[harmonic transition-state theory on RPBE//rev-vdW-DF2] reaction CO* → C* + O* on Si/Ti-terminated C54-TiSi2(131) (axes a < b < c): log10(k_f/s⁻¹) at 200 °C = 1.1, log10(k_f/s⁻¹) at 300 °C = 3.1, log10(k_f/s⁻¹) at 400 °C = 4.6, reactive sticking coefficient at 300 °C (log10) = -3.1
[ωB97M-V/SMD//B3LYP-D4] the first transition state in the aqueous cleavage of the Si-N bond of SiF3-NHSiH3 (a cluster model of silicon nitride) by HF, 4 further explicit waters, etchant at 1 mol/L, associative path; at this point: Si-F forms and H transfer: Wiberg bond index of the Si–N bond to the leaving group = 0.85, intrinsic atomic orbital partial charge on the central silicon atom = 2.04 e, intrinsic atomic orbital (IAO) charge of the departing nitrogen = -1.21 e, Si-F Wiberg bond order (forming bond) = 0.13
[GGA-PBEsol] Nb at the coincidence interface of Cu(111) with Ta-terminated WC-type TaN(0001), one solute atom per 0.66 nm², matched at 4:3 surface cells, rotated by 30°, TaN strained by -0.6% and -0.6% (remark: not checked against measurements; an idealized interface, with no sites tried inside the TaN): segregation energy at the preferred site with respect to the substitutional position in bulk Cu (negative = exothermic) = -0.66 eV
[PBEsol on rescaled r2SCAN geometries] CoSi2 (Fm-3m), cleavage through a sheet of interstitial B in the (111) plane, fluorite-type structure, 2.05 B per nm² or 1 per 4 primitive cells of the plane, neutral cell, cut between atomic planes 1.53 Å apart, with Si outermost on both sides (remark: not checked against measurements): rigid ΔW_sep per B atom (doped minus pure crystal) = -0.68 eV, peak cohesive stress in unrelaxed cleavage, approximated by the stress at r2SCAN's peak-stress opening = 26.8 GPa, peak traction change Δσ_max/σ_max,0 relative to the pure crystal (estimated at the r²SCAN peak opening) = -8.1 %